With PBE+D3(BJ), we obtain for SnTe2 in Fd-3m (-3% biaxial strain in the (001) plane) a DOS within ~0.4 eV of E_F of 0.640 states/eV per atom and an average in-plane stress (σ_xx + σ_yy)/2 (tensile > 0) of -1.391 GPa.
Calculations on Ti3VO8 in C2/m (+3.6% shear deformation between [010] and [100]) with GGA-PBE (remark: doubtful) yield a DOS within ~0.4 eV of E_F of 0.280 states/eV per atom and a spin polarization near the Fermi level of 89.55 %.
Calculations on BaAgFeAs2 in F222 with GGA-PBEsol yield a DOS within ~0.4 eV of E_F of 0.445 states/eV per atom and a maximum atom-resolved spin moment of 2.803 μ_B.
With GGA-PBEsol, we obtain for Ni8Ge5Si3 in Pm a DOS within ~0.4 eV of E_F of 0.311 states/eV per atom.
With r²SCAN, we obtain for ZrVMnOs in F-43m a DOS within ~0.4 eV of E_F of 0.359 states/eV per atom.
With PBE+D3(BJ), we obtain for Ag9InSnSb in P4mm a DOS within ~0.4 eV of E_F of 0.310 states/eV per atom.
With vdW-DF-cx, we obtain for V4W4SnSi3 in P-43m a DOS within ~0.4 eV of E_F of 1.031 states/eV per atom, a spin polarization near the Fermi level of -7.81 % and a maximum atom-resolved spin moment of 0.976 μ_B.
With r²SCAN, we obtain for CaMgCuS3 in P-6 (remark: doubtful) a DOS within ~0.4 eV of E_F of 0.500 states/eV per atom.
Calculations on delta3-molybdenum mononitride (+3% strain along [0001], no Poisson relaxation) with MS2 yield a DOS within ~0.4 eV of E_F of 0.417 states/eV per atom.
With GFN1-xTB (tight binding), we obtain for Si2CGe in P3m1 a DOS within ~0.4 eV of E_F of 0.107 states/eV per atom.
Calculations on LiNiP2O7 in C2 ((100) biaxial strain, ε_∥ = +1.6%, ε_⊥ = 0) with r²SCAN yield a DOS within ~0.4 eV of E_F of 0.321 states/eV per atom, a spin polarization near the Fermi level of 13.75 %, a maximum atom-resolved spin moment of 1.065 μ_B, a strain energy per atom of 4.440 meV per atom and an average in-plane stress (σ_xx + σ_yy)/2 (tensile > 0) of 4.110 GPa.
With GGA-PBEsol, we obtain for Cu6FeGeS8 in F-43m (-1.6% biaxial strain in the (001) plane) a DOS within ~0.4 eV of E_F of 0.508 states/eV per atom, a spin polarization near the Fermi level of 6.89 %, a maximum atom-resolved spin moment of 2.450 μ_B, a strain energy per atom of 2.278 meV per atom and an average in-plane stress (σ_xx + σ_yy)/2 (tensile > 0) of -1.233 GPa.
With DFT-LDA, we obtain for LiNb2O5 in Cmcm a DOS within ~0.4 eV of E_F of 0.230 states/eV per atom.
Calculations on Na2VAlO4 in C2/m (AFM stacking of FM (110) layers) with GGA-PBE yield a DOS within ~0.4 eV of E_F of 0.375 states/eV per atom, a maximum atom-resolved spin moment of 1.388 μ_B and a ΔE with respect to the FM-initialized state of 109.7 meV per V atom.
Calculations on MnFe2PdNi12 in R-3m with GGA-PBEsol yield a DOS within ~0.4 eV of E_F of 1.057 states/eV per atom, a spin polarization near the Fermi level of -40.47 % and a maximum atom-resolved spin moment of 2.917 μ_B.
With DFT-LDA, we obtain for WTi3O8 in C2/m (+2.25% biaxial strain in the (010) plane) a DOS within ~0.4 eV of E_F of 0.455 states/eV per atom and a maximum atom-resolved spin moment of 0.000 μ_B.
With GGA-PBEsol, we obtain for Co4NiSi10 in R-3m ((10-10) in-plane biaxial strain of +0.8%) a DOS within ~0.4 eV of E_F of 0.275 states/eV per atom.
Calculations on Ca3Ru2 in P4_132 with MS2 yield a DOS within ~0.4 eV of E_F of 0.902 states/eV per atom.
With GGA-PBEsol, we obtain for Co3NiSi8 in C2/m ((001) in-plane biaxial strain of -1%) a DOS within ~0.4 eV of E_F of 0.261 states/eV per atom, a strain energy per atom of 2.393 meV per atom and an average in-plane stress (σ_xx + σ_yy)/2 (tensile > 0) of -2.967 GPa.
Calculations on RuAgO3 in Fd-3m with GGA-PBE yield a DOS within ~0.4 eV of E_F of 0.770 states/eV per atom.
Calculations on WMo2N3 in P-6m2 (+1% biaxial strain in the (11-20) plane) with GGA-PBEsol yield a DOS within ~0.4 eV of E_F of 0.468 states/eV per atom, a strain energy per atom of 4.711 meV per atom and an average in-plane stress (σ_xx + σ_yy)/2 (tensile > 0) of 7.648 GPa.
Calculations on Pd6Si2Ge in P-6 with GGA-PBEsol yield a DOS within ~0.4 eV of E_F of 0.210 states/eV per atom.
Calculations on hollandite RbRu4O8 ((001) biaxial strain, ε_∥ = +3.6%, ε_⊥ = 0) with GGA-PBE yield a DOS within ~0.4 eV of E_F of 0.700 states/eV per atom.
Calculations on TiVSi4 in P2_1/m with GGA-PBEsol yield a DOS within ~0.4 eV of E_F of 0.502 states/eV per atom.